FeAsCl (No. 31) was studied in GGA-PBE, where its calculated smallest direct gap equals 0.503 eV.